Calculated properties

RbClF6 (space group R-3) / HSE06 / calculated minimum direct band gap 4.63 eV / calculated SOC-corrected band gap 4.57 eV
Ca5Si2O8(CO3) (space group P21/c) / r2SCAN / calculated minimum direct band gap 5.35 eV
Cs2LiMoBr6 (space group Fm-3m) / HSE06 / calculated minimum direct band gap 2.99 eV
KCmSiSe4 (space group P21) / HSE06 / calculated minimum direct band gap 3.09 eV / calculated SOC-corrected band gap 2.78 eV